{"formula": "ReIr3Al5", "sg": "Cmmm, No. 65", "xc": "DFT (r2SCAN)", "average volume per atom [Å³/atom]": 13.6}
{"formula": "Be2Si2SbAs3", "sg": "C2", "case": "(310) surface", "xc": "DFT (r2SCAN)", "remark": "may be polar", "surface energy γ [J/m^2]": 1.04}
{"formula": "La6GeTe7", "sg": "P21", "xc": "r2SCAN+rVV10", "E_form [eV per atom]": -1.78}
{"formula": "copper selenate(001)", "sg": "P-1, No. 2", "xc": "r2SCAN+U+rVV10", "ionisation energy [eV]": 8.27}
{"formula": "BaLa7As6S2", "sg": "Pmmm, No. 47", "xc": "r2SCAN+rVV10", "E_form [eV per atom]": -1.99}
{"formula": "Ta2Ni2Pt", "sg": "I4/mmm", "xc": "DFT (r2SCAN)", "density ρ [g/cm³]": 15.43, "energy relative to the most stable decomposition products [meV per atom]": 166, "cohesive energy [eV per atom]": 6.49, "density of states at the Fermi level [per eV per atom]": 1.12}
{"formula": "NiTiW3O12", "sg": "R-3, No. 148", "xc": "hybrid DFT (HSE06)", "calculated lowest direct bandgap [eV]": 4.07, "density ρ [g/cm³]": 4.69, "energy relative to the most stable decomposition products [meV per atom]": 19}
{"formula": "PtIn", "sg": "P63/mmc", "case": "(11-20) surface", "xc": "RPBE", "CO adsorption energy using the revised PBE functional of Hammer, Hansen and Nørskov [eV]": -0.99}
{"formula": "Mn2Sc3In2Ti4N8", "sg": "P-3m1", "case": "neutral Mn vacancy, Mn-rich", "xc": "DFT (r2SCAN)", "formation energy [eV]": 0.77}
{"formula": "V2Mo4O17", "sg": "P-1, No. 2", "xc": "DFT (r2SCAN)", "E_form [eV per atom]": -2.17}
{"formula": "CuInTe2", "sg": "P41212", "xc": "r2SCAN+rVV10", "density ρ [g/cm³]": 5.74, "energy relative to the most stable decomposition products [meV per atom]": 70, "cohesive energy [eV per atom]": 3.21, "experiment": "CuInTe2 (I-42d): cohesive energy 2.78 eV per atom (heat of atomization); CuInTe2 (chalcopyrite, I-42d): density 6.1 g/cm³"}
{"formula": "Sr6Gd12Al12O41", "sg": "Cm", "xc": "DFT (r2SCAN)", "density ρ [g/cm³]": 6.93, "energy relative to the most stable decomposition products [meV per atom]": 30, "cohesive energy [eV per atom]": 6.53}